Ca$_{3}$ZnF$_{8}$ (Pm$\bar{3}$m) by rSCAN (remark: doubtful: it includes the strain energy of another functional's geometry) => formation energy referenced to the Fm$\bar{3}$m phases of CaF$_{2}$ and ZnF$_{2}$ 30.09 meV per atom
CaZnF$_{4}$ (P4/mmm) by SevenNet-0 (machine-learned potential) => formation energy referenced to the Fm$\bar{3}$m phases of CaF$_{2}$ and ZnF$_{2}$ 32.47 meV per atom